First-principles data

With PBE, we obtain for a neutral Ba monovacancy in BaLaAlO4 (I4mm) (35-atom cell, from the pure elements) (remark: doubtful: it includes the strain energy of another functional's geometry) a formation energy of 7.86 eV.
Calculations on Ta5V (P2/m) with r2SCAN yield a volume of 17.4 Å³/atom.